Simulation summary

Crystal & System & Theory & Remark & Stable defect charge at E_F − E_V = 0, with E_V that of Si [e] & Charge state of lowest formation energy at the Si conduction band minimum [e] \\
\hline
Si₄O₅N₂ on a Si(001) substrate & Si dangling bond (backed by three Si, a model of the Pb1 centre) with added S near the interface, 1.1 Å from interface 2 on the Si side & TASK & one site in one model; shallow levels aren't counted; a lower structure may be missing; the passivant also bonds to other atoms & 1 & -1 \\